First-principles data

diamond cubic Si, substitutional yttrium dopant, charge 0, spin 1/2, about C1 symmetry, nucleus: Si with 4 Si at 2.34 to 2.36 Å, 5.27 Å from the atom with the most spin
functional: r2SCAN on HSE06 geometries
remark: sensitive to the k-mesh; the isotropic part lacks core polarization
A_iso(²⁹Si): -25.1 MHz
axial component b of the ²⁹Si hyperfine tensor (A∥ = a + 2b): -3.74 MHz